formula, symmetry, case, theory, result
ruthenium diselenide, C2/m, "Ta atom occupying a Ru lattice site, 1/12 substitution", rVV10, density of states within about 0.4 eV of the Fermi level 0.338 states/eV per atom
PdP3, Im-3, -, HSE, density of states within about 0.4 eV of the Fermi level 0.345 states/eV per atom
LaZrTe3, C2/m, -, DFT-LDA, density of states within about 0.4 eV of the Fermi level 0.525 states/eV per atom
S7Sn4Te, Pm, "neutral Sn vacancy (site 4 of 4), periodic cell with 24 atoms", rev-vdW-DF2, density of states within about 0.4 eV of the Fermi level 0.110 states/eV per atom
GaPdRu2Sc4, R-3m, "Ag atom occupying a Ru lattice site, 1/8 substitution", HSE, density of states within about 0.4 eV of the Fermi level 0.385 states/eV per atom
L12 Ni3Pt, -, "Zr atom occupying a Ni lattice site, 1/24 substitution", r²SCAN, density of states within about 0.4 eV of the Fermi level 1.112 states/eV per atom; spin polarisation near the Fermi level -67.55 %; net spin moment of the cell 19.32 μB; largest spin moment on one atom 0.882 μB
Ca2Pd3Zn, R-3m, "Y atom occupying a Ca lattice site, 1/8 substitution", HSE, density of states within about 0.4 eV of the Fermi level 0.295 states/eV per atom
NbMo4CuAl2, Pm, -, DFT-LDA, density of states within about 0.4 eV of the Fermi level 0.625 states/eV per atom
Cu2Fe2Ni2Pd, P-1, -, HISS, density of states within about 0.4 eV of the Fermi level 0.257 states/eV per atom; spin polarisation near the Fermi level -22.79 %; largest spin moment on one atom 3.414 μB
MnCrAl2B2, C2/m, -, optB86b-vdW, density of states within about 0.4 eV of the Fermi level 0.548 states/eV per atom
selenium, Pm-3m, "substitutional I impurity, 1/32 substitution", r²SCAN, density of states within about 0.4 eV of the Fermi level 0.510 states/eV per atom
WAl4, Cm, "Sn substituting for Al (site 2 of 7), 1 in 24", MGGAC, density of states within about 0.4 eV of the Fermi level 0.225 states/eV per atom
GaRuSr2, R3m, -, OFR2, density of states within about 0.4 eV of the Fermi level 0.692 states/eV per atom
B3CHf4, Pm-3m, -, r²SCAN, density of states within about 0.4 eV of the Fermi level 0.430 states/eV per atom
Ca2LiO6Ru, P2_1/c, "neutral Li vacancy, periodic cell with 40 atoms", r²SCAN, density of states within about 0.4 eV of the Fermi level 0.346 states/eV per atom; spin polarisation near the Fermi level 65.51 %; net spin moment of the cell 2.999 μB; largest spin moment on one atom 0.466 μB
MgLaPd2Ga, I-4m2, -, r²SCAN+rVV10, density of states within about 0.4 eV of the Fermi level 0.552 states/eV per atom
BaW4O12, Im-3m, "N substituting for O, 1 in 24", r²SCAN+D3(BJ), density of states within about 0.4 eV of the Fermi level 0.139 states/eV per atom
Ta2Ru, Cmcm, -, MVS, density of states within about 0.4 eV of the Fermi level 0.717 states/eV per atom
Ag3Au4In2, C2/m, -, LDA (VWN), density of states within about 0.4 eV of the Fermi level 0.308 states/eV per atom
Ga5HfRu, P4/mmm, -, r²SCAN, density of states within about 0.4 eV of the Fermi level 0.335 states/eV per atom
Ca3Ge4Ru4, I-43m, -, r²SCAN, density of states within about 0.4 eV of the Fermi level 0.493 states/eV per atom
CrMo2N4V, P3m1, "Ta atom occupying a vanadium lattice site, 1/4 substitution", DFT-LDA, density of states within about 0.4 eV of the Fermi level 0.433 states/eV per atom; net spin moment of the cell 0.001 μB; largest spin moment on one atom 0.001 μB
CoFeSb2Ti2, P-4m2, -, r²SCAN+rVV10, density of states within about 0.4 eV of the Fermi level 0.364 states/eV per atom; spin polarisation near the Fermi level -71.57 %; largest spin moment on one atom 1.772 μB
Ni3Ti7, P6_3mc, -, BLYP, density of states within about 0.4 eV of the Fermi level 1.331 states/eV per atom
PtAl3, Cmcm, -, GGA-PBEsol, density of states within about 0.4 eV of the Fermi level 0.266 states/eV per atom
BaNb7O9, P4/mmm, -, HSE, density of states within about 0.4 eV of the Fermi level 0.153 states/eV per atom
Nb3Si2, P4/mbm, "Ga atom occupying a Nb lattice site (4-fold site), 1/18 substitution", HSE03, density of states within about 0.4 eV of the Fermi level 0.414 states/eV per atom
As5Sc6Te, C2/m, "neutral Te-on-Sc antisite (site 2 of 2), periodic cell with 36 atoms", r²SCAN, density of states within about 0.4 eV of the Fermi level 0.290 states/eV per atom
InRh2Zr2, P4/mbm, "neutral In-on-Rh antisite, periodic cell with 30 atoms", HSE12, density of states within about 0.4 eV of the Fermi level 0.422 states/eV per atom
BaIn9Rh2, P6/mmm, "Ag atom occupying a Rh lattice site, 1/4 substitution", GGA-PBEsol, density of states within about 0.4 eV of the Fermi level 0.388 states/eV per atom
PdCuSn, I4/mmm, "neutral Sn-on-Cu antisite, 30-atom cell", HSE12s, density of states within about 0.4 eV of the Fermi level 0.258 states/eV per atom
NbPdSi, Pnma, "Pt atom occupying a Pd lattice site, 1/8 substitution", r²SCAN, density of states within about 0.4 eV of the Fermi level 0.523 states/eV per atom